LiBiHfTiO$_6$ (space group F$\bar{4}$3m)
functional: MACE-MPA-0+D3(BJ) (machine-learned potential)
formation enthalpy: -2.6 eV per atom

BaCaTi$_2$O$_6$ (space group Cmcm)
functional: GGA-PBE
formation enthalpy: -3.1 eV per atom

BaSnO3 (space group R-3c)
functional: GGA-PBEsol
formation enthalpy: -2.3 eV per atom

ordered In$_{0.6}$Al$_{0.4}$N (space group Imm2)
functional: GGA-PBE
remark: doubtful: it includes the strain energy of another functional's geometry
formation enthalpy: -0.4 eV per atom

HfNb$_2$WN$_2$ (space group P4mm)
functional: PET-OMat-S (machine-learned potential)
formation enthalpy: -0.6 eV per atom

Sc$_2$In$_2$AlN$_5$ (space group R3m)
functional: PET-OMat-S (machine-learned potential)
formation enthalpy: -0.9 eV per atom

β1-NiZn (space group P4/mmm)
functional: PET-OMat-S (machine-learned potential)
formation enthalpy: -0.3 eV per atom

YZnSi (space group P$\bar{6}$2m)
functional: GGA-PBEsol
formation enthalpy: -0.6 eV per atom

TiHfSe4 (space group Imma)
functional: SCAN
remark: doubtful: it includes the strain energy of another functional's geometry
formation enthalpy: -1.3 eV per atom

Pt$_2$HgTe$_3$ (space group P$\bar{3}$m1)
functional: MACE-MPA-0 (machine-learned potential)
formation enthalpy: -0.4 eV per atom

TaNb2N3 (space group C2/m)
functional: WC
remark: doubtful: it includes the strain energy of another functional's geometry
formation enthalpy: -1.1 eV per atom

PbBiSbTe$_4$ (space group I$\bar{4}$m2)
functional: rSCAN
remark: doubtful: it includes the strain energy of another functional's geometry
formation enthalpy: -0.1 eV per atom

ordered Zr$_{0.25}$Ti$_{0.75}$O$_2$ (space group P3m1)
functional: RPBE
remark: doubtful: it includes the strain energy of another functional's geometry
formation enthalpy: -3.0 eV per atom

AuAsO$_2$ (space group R$\bar{3}$m)
functional: DFT-LDA
formation enthalpy: -0.6 eV per atom

MgZnCl4 (space group Cmmm)
functional: GGA-PBE
formation enthalpy: -1.4 eV per atom

ScSe (space group F-43m)
functional: PBE+D3(BJ)
formation enthalpy: -1.2 eV per atom